Computed values

HSE06 predicts that the P-P pair (P_Si–P_Si) in quartz (SiO2) (space group P3221) (charge +1, spin 1/2, about C1 symmetry, nucleus: P with 4 O at 1.56 to 1.93 Å, part of the defect and with the most spin) (remark: this charge is never the stable one; the isotropic part lacks core polarization) has a ³¹P HFC Axx (principal value of smallest magnitude) of 3495 MHz, a middle principal phosphorus-31 HFC value by magnitude of 3521 MHz and a ³¹P HFC Azz (principal value of largest magnitude) of 3978 MHz.
ωB97M-V without VV10//ωB97X-D3(BJ) predicts that gaseous ZrEt (name: ethylzirconium) (remark: not checked against measurements; a ground state's spin is unsure) has a rotationally averaged electronic polarisability in the static limit of 20.9 Å^3.
r2SCAN+rVV10 gives the removal of one surface atom as GaCl3(g) on rearranged configuration of a-InGaZnO4 with surface OH after HCl adsorption at 3.4 molecules/nm² (in-plane supercell area: 1.16 nm2) (remark: not checked against measurements; a rebuilt layer, which a real surface needn't reach; an upper bound; one patch of a glass that a learned potential made) a lowest-energy removal cost among the sites examined, any ligands taken off the surface of 3.80 eV.
LC-ωPBE-D3(BJ)/SMD//B3LYP-D4 predicts that the wet-etch step in which aqueous HF2⁻ and NH4⁺ together break the Ta-O bond of the Ta2O5 model TaO(OH)2-OTaO(OH)2 (3 extra explicit H2O, [preassociated etchant] = 1 M, via initial coordination of the entering group to the metal) (remark: this method missed its lab check; includes the metal's uptake of water; the metal may hold too few waters; forms with a further bridge, which can be much lower, were left out) has a free energy of the pre-reaction complex with respect to the isolated reactants at 25 °C of -47.1 kJ/mol, a free energy of the Ta–F bond-forming transition state TS1 relative to the isolated reactants at 25 °C of -39.3 kJ/mol, a ΔG(INT1) at 25 °C relative to separated reactants (scissile bond intact, incoming non-water ligand coordinated to the metal) of -108.5 kJ/mol, a ΔG of TS2 vs. separated reactants (Ta–F formation, 25 °C) of -86.7 kJ/mol, a Gibbs free energy of the second intermediate (bond intact, new non-water ligand on the metal) relative to the separated reactants at 25 °C of -158.5 kJ/mol and a G_rel of the 3rd TS (3 H transfers, T = 25 °C, separated reactants as reference) of -102.9 kJ/mol.
ωB97M-V//ωB97X-D3(BJ) predicts that the gas-phase dissociative electron attachment e⁻ + PhOMe → C7H7O⁻ (SMILES [CH2]Oc1ccccc1) + H (parent molecule: anisole) (remark: not checked against measurements) has a minimum energy thermochemically required for the reaction at 0 K of 3.58 eV.
CCSD(T)//ωB97X-D3(BJ) predicts that the gas-phase ion-pair formation e⁻ + WSCl2 → WCl2⁺ + S⁻ + e⁻ (remark: not checked against measurements; a ground state's spin is unsure) has a minimum energy thermochemically required for the reaction at 0 K of 11.51 eV.
harmonic transition-state theory on RPBE//rev-vdW-DF2 predicts that the reaction Al(CH3CH(CH2)CH3)2(hfac)* → Al(CH3CH(CH2)CH3)2* + hfac* on Al-terminated θ-CuAl2(001) (hfac: hexafluoroacetylacetonate) (remark: the surface itself rearranges; DFT didn't follow the whole path) has a log10(k_rev/s⁻¹) at 300 °C, per site at unit coverages of 6.1.
r2SCAN+rVV10 on rescaled rev-vdW-DF2 geometries predicts that subsurface interstitial C in stepped Mo(321) (1.8 C/nm², most stable site at a depth of 2.15–4.3 Å) (remark: the same calculation in rev-vdW-DF2 missed its lab check on pure metals) has an E_abs(C) relative to gas-phase CH4 minus 2 H2 (negative = energetically favorable) of 2.52 eV and a relative energy vs. surface C of 1.38 eV.
HSE06 ΔSCF on r2SCAN+rVV10 geometries gives a surface Si atom (bonded to 3 N, and to Cl of the adsorbate; 0.3 Å below the adsorbate-free surface's top heavy atom) beside reacted BCl3 (split into BCl2 (on N and Si) and Cl (on Si)) on clean (0001) surface of β-Si3N4 (0.67 nm⁻² coverage) (remark: its lab check passed, but had no case like this; the surface is metastable, as it has a lower form; other products may be lower) a Si 2p3/2 core-level binding energy (CLBE, from the surface's pre-adsorption vacuum level, aligned to one measured peak) of 107.40 eV and a ΔBE(Si 2p3/2) vs. the substrate peak of 0.59 eV.
scalar-relativistic Hartree-Fock gives an isolated pair of neutral Cl and Cd atoms (lowest electronic state found, relative to the separate atoms) (remark: not checked against measurements) a pair interaction energy at an interatomic distance of 2.2 Å of -1.483 eV.
r2SCAN on r2SCAN+rVV10 geometries gives a surface Si atom (bonded to 3 Si, and to Cl of the adsorbate; 0.3 Å below the adsorbate-free surface's top heavy atom; one of 2 alike) beside reacted NbCl5 (split into Cl2Nb (on Si) and 3 × Cl (on Si)) on clean Si(100)-p(2×2) with buckled dimers (0.85 nm⁻² coverage) (remark: other products may be lower) a ground-state q_Bader(Si) of 0.60 e, a Bader charge on core-ionised Si, counting the hole's positive charge of -0.50 e and a difference between the highest and lowest initial-state Si 2p3/2 shifts of like atoms of 0.22 eV.
rev-vdW-DF2//r2SCAN+rVV10 predicts that the reaction [C2H3O2]* + Hf(MeCp)2Me2 → Me* + [C2H3O2]Hf(MeCp)2Me* (Hf(MeCp)2Me2 = dimethylbis(methylcyclopentadienyl)hafnium) at a full inhibitor layer of acetic acid (bound by AcOH + OH* → C2H3O2* + H2O; 6.7 per nm²) on amorphous HfO2 with 6.7 OH/nm² (1.19 nm² periodic slab model) (remark: not checked against measurements; one patch of a glass that a learned potential made; other bonds change too) has a reaction energy before product desorption, relative to the separated reactants of 1.00 eV.